monoclinic bismuth osmium oxide BiOsO₄ in P2/c by DFT-r2SCAN -> formation energy from the elements -1.17 eV atom⁻¹
monoclinic As₂F₇Rb in C2/c by DFT-r2SCAN -> formation energy from the elements -2.43 eV atom⁻¹
cubic Fe-Ir compound Fe₉Ir₇ in Pm3̄m by DFT-r2SCAN -> formation energy from the elements -0.15 eV atom⁻¹
tetragonal magnesium chromium nitride Mg₃CrN₄ in I4̄2m by DFT-r2SCAN -> formation energy from the elements -0.84 eV atom⁻¹
orthorhombic rubidium lead bromide RbPbBr₃ in Pna2₁ by r2SCAN+rVV10 -> formation energy from the elements -1.41 eV atom⁻¹
monoclinic sodium vanadium oxide NaV₄O₈ in P2₁/c by r2SCAN+U -> formation energy from the elements -2.44 eV atom⁻¹
Ta4FeGe in P4/mcc by DFT-r2SCAN -> formation energy from the elements -0.20 eV atom⁻¹
rhombohedral radium chromium fluoride RaCrF₆ in R3̄m by r2SCAN+rVV10 -> formation energy from the elements -3.42 eV atom⁻¹